IrCo4 (space group I4/mmm), (001) surface, 8.5 Å film by PET-OMat-S (machine-learned potential) -> surface energy 2.6 J/m²